Computed values

Within RPBE//rev-vdW-DF2, the reaction MoCp(CO)2(NO)* → Mo(CO)2(NO)* + (Cp)* on Mo(110) precovered with 4.6 NH per nm² (1.75 nm² cell) (remark: the barrier may be far too high, as the path may not begin at the reactant's lowest pose; DFT didn't follow the whole path; the clean surface's value is doubtful) is found to have an energy of the transition state less that on the clean surface, both relative to the gas of 0.79 eV. the bond-breaking step (CH3)3CNH2* → CH3C(CH2)(CH3)NH2* + hydrogen adatom on ruthenium (0001) with a preadsorbed NH density of 7.9 nm⁻² (1.02 nm² cell) was studied in rev-vdW-DF2 (remark: this method missed its lab check on clean surfaces' barriers), where its energy of the transition state less that on the clean surface, both relative to the gas equals 0.88 eV. Within RPBE//rev-vdW-DF2, the decomposition of surface-bound Rh(CH2CHCH2)3 to surface-bound Rh(CH2CHCH2)2(CH2CHCH) and H on Rh(211) with 7.9 coadsorbed O atoms per nm² (1.78 nm² cell) (remark: it binds differently on the clean surface) is found to have an energy of the transition state less that on the clean surface, both relative to the gas of 2.37 eV. Within rev-vdW-DF2, the reaction Ir(C2H4)2(acac)* → Ir(C2H4)2* + acac* on Ir(111) precovered with 6.2 CH3 per nm² (1.61 nm² cell, acac: acetylacetonate) (remark: this method missed its lab check on clean surfaces' barriers; it binds differently on the clean surface) is found to have an energy of the transition state less that on the clean surface, both relative to the gas of 2.73 eV.